| crystal | space group | system | theory | remark | result |
|---|---|---|---|---|---|
| amorphous InGaZnO4 with 6.9 OH per nm² | - | etch step *In + *OH + HF(g) + NH3(g) → *In-F + H2O(g) + NH3(g) (HF turning OH into H2O, with NH3 as the proton's relay, with its F going to In), 1.16 nm² cell | HSE06-D3(BJ)//r2SCAN+rVV10 | not checked against measurements; a barrierless path may exist; a higher saddle may lie on the way; one patch of a glass that a learned potential made; the saddle covers only a later part of the step; the saddle covers only part of the step; the surface is metastable, as it has a lower form | backward barrier from the adsorbed product state 0.18 eV |
| wurtzite GaN with As on 2.08% of the anion sites | - | stress-free, Ga48N47As cell | PBEsol | not checked against measurements | kt2 (electromechanical coupling) 1.3 % |
| the reaction SiH3OCH3* → CH3O* + SiH3* on Si-terminated TaSi2(10-12) | - | - | harmonic transition-state theory on optB88-vdW//rev-vdW-DF2 | the same calculation in rev-vdW-DF2 missed its lab check on barriers | log10 of the forward rate coefficient in s⁻¹ at 200 °C 9.6; log10 of the forward rate coefficient in s⁻¹ at 300 °C 10.1; log10 of the forward rate coefficient in s⁻¹ at 400 °C 10.4; log10 of the backward rate constant in site⁻¹ s⁻¹ at 300 °C and unit coverages 6.8; log10 of the fraction of gas-phase collisions with the surface that lead to reaction at 300 °C 0.0 |
| α-quartz silicon dioxide | - | C–Ga complex (C_O–Ga_Si), charge state -1, C1 symmetry | HSE06 at r2SCAN's lattice | - | bond length r(C–Si) in the defect centre 1.774 Å |
| amorphous TiO2 surface with an OH density of 4.1 nm⁻² | - | reaction O-H* + Hf(NMe2)4 → O-Hf(NMe2)3* + HNMe2 (Hf(NMe2)4 = tetrakis(dimethylamido)hafnium) at a full inhibitor layer of aniline (bound by aniline + OH* → C6H6N* + H2O; 2.7 per nm²), simulation cell cross-section 1.46 nm² | HSE06-D3(BJ)//r2SCAN+rVV10 | not checked against measurements; one patch of a glass that a learned potential made | transition-state energy relative to the separated reactants -1.22 eV; activation energy from the adsorbed state 1.06 eV; shift of the transition-state energy by the inhibitor, inhibited less uninhibited surface, each at its best site 1.10 eV |
| pristine (100) surface of TiN | - | reaction Ru(EtCp)(dmpd) → C14H19Ru* + H* (by C-H scission, on the surface's metal atoms; Ru(EtCp)(dmpd) = (2,4-dimethylpentadienyl)(ethylcyclopentadienyl)ruthenium), 1.16 nm² supercell, gas pressure 10 Pa | transition-state theory on optB88-vdW//r2SCAN+rVV10 | r2SCAN+rVV10 missed its lab check on sticking probabilities; assumes that the H is carried off; its electronic state is in doubt | log10 of the net rate per site in s⁻¹ at 150 °C, ignoring competing reactions -6.4; log10 of the net rate per site in s⁻¹ at 250 °C, ignoring competing reactions -5.3; log10 of the net rate per site in s⁻¹ at 350 °C, ignoring competing reactions -4.7; log10 of the net rate per site in s⁻¹ at 450 °C, ignoring competing reactions -4.1 |
| [AsO2(HO2)(OH)]⁻ = [AsO3(HO2)]²⁻ + H⁺ (aqueous) | - | ligand, in any protonation state: peroxide | ωB97M-V/SMD//B3LYP-D4 with 12 explicit outer waters plus a DLPNO-CCSD(T) correction found without them | the same calculation in ωB97M-V/SMD missed its lab check; the method's mean absolute error on like measurements is 1.9 log units | −log₁₀ Ka (T = 25 °C) 7.8 |
| the gas-phase dissociation AlCl2(OSiH3)⁻ → AlCl2 + SiH3O⁻ | - | - | ωB97M-V//ωB97X-D3(BJ) | not checked against measurements | D(0 K) 3.56 eV |
| gaseous aminotrimethylsilane (SiMe3(NH2)) | - | C atom (bonded to 3 H and Si; one of 3 alike), isolated molecule | r2SCAN ΔSCF on r2SCAN+rVV10 geometries | - | vacuum-referenced C 1s core-level binding energy calibrated against one experimental peak 289.75 eV; XPS chemical shift of C 1s vs. C bonded to 4 H in CH4(g) -1.10 eV; initial-state contribution to the C 1s core-level shift relative to C bonded to 4 H in gas-phase CH4 -0.29 eV; screening term in ΔEB(C 1s) relative to C bound to 4 H in CH4(g) -0.81 eV |
| pristine W(110) | - | inhibitor layer of hexanethiol (bound by HexSH → C6H13S* + ½ H2), simulation cell cross-section 1.48 nm² | rev-vdW-DF2//r2SCAN+rVV10 | r2SCAN+rVV10 missed its lab check on layers' densities and losses | reaction energy per molecule for raising the grafting density from 4 to 4.7 nm⁻² -2.31 eV; reaction energy per molecule for raising the grafting density from 4.7 to 5.4 nm⁻² -1.86 eV; reaction energy per molecule for raising the grafting density from 5.4 to 6.1 nm⁻² -2.00 eV; reaction energy per molecule for raising the grafting density from 6.1 to 6.7 nm⁻² 0.64 eV |
| gas-phase ligand-exchange reaction MoI4 + Al(CH3)2Cl → MoClI3 + Al(CH3)2I | - | - | collision-limit rate theory on CCSD(T)//ωB97X-D3(BJ) | not checked against measurements; no saddle was found, and the real rate may be far lower | common logarithm of an upper bound on the second-order rate coefficient in cm³ molecule⁻¹ s⁻¹ at 100 °C in the infinite-pressure limit -12.7; common logarithm of an upper bound on the second-order rate coefficient in cm³ molecule⁻¹ s⁻¹ at 200 °C in the infinite-pressure limit -11.8; common logarithm of an upper bound on the second-order rate coefficient in cm³ molecule⁻¹ s⁻¹ at 300 °C in the infinite-pressure limit -11.2; common logarithm of an upper bound on the second-order rate coefficient in cm³ molecule⁻¹ s⁻¹ at 400 °C in the infinite-pressure limit -10.8 |
| gaseous Mo(OEt) | - | name: ethoxomolybdenum | binary-encounter-Bethe (BEB) theory on Hartree-Fock orbitals with an ωB97M-V threshold | not checked against measurements; Hartree-Fock's electronic state may differ from DFT's | total electron ionization (EI) cross-section maximum 12.6 Å²; electron energy at the peak of the ionisation cross section 74 eV |
| 2×1 H/Ge(001) surface with one B atom dimerized with the first atom | - | reaction H* + H* → H2(g) (recombinative desorption) at neighbouring atoms of two dimers in one row (Ge-H and Ge-H), no B–H bond, A = 2.56 nm² | transition-state theory on RPBE//r2SCAN+rVV10 | r2SCAN+rVV10 missed its lab check on barriers | log k (base 10, s⁻¹), 300 °C 2.0; log k (base 10, s⁻¹), 400 °C 3.7; log k (base 10, s⁻¹), 500 °C 4.9 |
| wurtzite zinc(II) oxide | P63mc, no. 186 | Te-for-O substitution, charge 0, atom: Zn with 3 O at 1.96 Å and 1 Te at 2.47 Å, 2.5 Å from the defect | PBEsol ΔSCF on r2SCAN geometries | such values missed their lab check, which had only other elements | Zn 2p core-level shift relative to the perfect crystal 0.23 eV |
| Li2AuIn | F-43m | - | RPBE | not checked against measurements | specific Sharvin conductance, (001) plane 0.730 ×10¹⁵ S/m²; specific Sharvin conductance, (110) plane 0.711 ×10¹⁵ S/m²; specific Sharvin conductance, (111) plane 0.728 ×10¹⁵ S/m²; direction-averaged specific Sharvin conductance 0.722 ×10¹⁵ S/m² |
| the reaction Al(CH3CH(CH2)CH3)3I* → Al(CH3CH(CH2)CH3)3* + I* on Al/Sc-terminated Al3Sc(111) | - | - | harmonic transition-state theory on r2SCAN+rVV10//rev-vdW-DF2 | the same calculation in rev-vdW-DF2 missed its lab check on barriers; an adsorbate has partly split | log10 of the forward rate coefficient in s⁻¹ at 200 °C 10.4; log10 of the forward rate coefficient in s⁻¹ at 300 °C 10.8; log10 of the forward rate coefficient in s⁻¹ at 400 °C 11.1 |